First-principles data

According to r2SCAN+rVV10, a GaAl<sub>4</sub>N<sub>5</sub>(0001) slab (R3m) (remark: may be polar) has a surface energy γ of 3.65 J/m². According to r2SCAN meta-GGA, the (013) surface of Ni4GeSi (Pnma) (no spin) has a surface energy γ of 1.87 J/m². According to r2SCAN meta-GGA, a MgRe<sub>2</sub>N<sub>4</sub>(210) slab (Pnnm) has a surface energy γ of 2.14 J/m². According to r2SCAN+rVV10, a Tl<sub>3</sub>SbS<sub>3</sub>(11-23) slab (R3m) has a surface energy γ of 0.30 J/m². According to r2SCAN meta-GGA, a Cu<sub>6</sub>Mg<sub>3</sub>As<sub>4</sub>S<sub>12</sub>(10-11) slab (R3) (remark: may be polar) has a surface energy γ of 0.48 J/m². At the r2SCAN meta-GGA level, a Sr<sub>3</sub>SbBr<sub>3</sub>(210) slab (Pm-3m) shows a surface energy γ of 0.40 J/m². At the r2SCAN+rVV10 level, an As<sub>4</sub>S<sub>4</sub>(100) slab (C2/c) shows a surface energy γ of 0.17 J/m². According to r2SCAN meta-GGA, a CaTb<sub>2</sub>S<sub>4</sub>(111) slab (I-42d) has a surface energy γ of 0.80 J/m². At the r2SCAN meta-GGA level, the (11-20) surface of Ta3VN4 (P-6m2) shows a surface energy γ of 3.10 J/m². According to r2SCAN meta-GGA, a TaRe<sub>2</sub>(213) slab (I4/mmm) has a surface energy γ of 3.22 J/m². According to r2SCAN meta-GGA, a Sc<sub>3</sub>Ni<sub>7</sub>B<sub>2</sub>(0001) slab (P6<sub>3</sub>/mmc) (non-spin-polarized) has a surface energy γ of 2.16 J/m². According to r2SCAN meta-GGA, a LaRhSi<sub>3</sub>(100) slab (I4mm) has a surface energy γ of 1.20 J/m². According to r2SCAN meta-GGA, a CoAl(011) slab (Imma) has a surface energy γ of 2.23 J/m². According to r2SCAN meta-GGA, a Sr<sub>2</sub>Th<sub>3</sub>Sn<sub>3</sub>C(0001) slab (P6<sub>3</sub>/mcm) has a surface energy γ of 0.81 J/m². According to r2SCAN meta-GGA, a Pd<sub>5</sub>Cu<sub>2</sub>Ge(041) slab (Pbam) has a surface energy γ of 1.46 J/m². At the r2SCAN+rVV10 level, a Ca<sub>2</sub>Ir(331) slab (Fm-3m) shows a surface energy γ of 0.88 J/m². According to r2SCAN meta-GGA, a Ni<sub>17</sub>B<sub>8</sub>(110) slab (Fm-3m) (non-spin-polarized) has a surface energy γ of 2.05 J/m². At the r2SCAN meta-GGA level, a W<sub>2</sub>SiB<sub>2</sub>(111) slab (Pmmn) shows a surface energy γ of 1.61 J/m². According to r2SCAN meta-GGA, a Ca<sub>6</sub>MnO<sub>8</sub>(210) slab (Fm-3m) has a surface energy γ of 1.21 J/m². At the r2SCAN meta-GGA level, the (010) surface of Li7Ti16N24 (Cmmm) shows a surface energy γ of 1.07 J/m². According to r2SCAN meta-GGA, a Bi<sub>11</sub>PtTa<sub>3</sub>MoO<sub>28</sub>(110) slab (P1) has a surface energy γ of 0.56 J/m². At the r2SCAN meta-GGA level, a Zr<sub>2</sub>Fe<sub>3</sub>Pd(21-31) slab (R-3m) shows a surface energy γ of 2.27 J/m². According to r2SCAN+D4, a C<sub>32</sub>H<sub>34</sub>BO<sub>4</sub>N(011) slab (P1) has a surface energy γ of 0.08 J/m². According to r2SCAN+U, a BiNiO<sub>3</sub>(01-12) slab (R3) (remark: may be polar) has a surface energy γ of 0.81 J/m².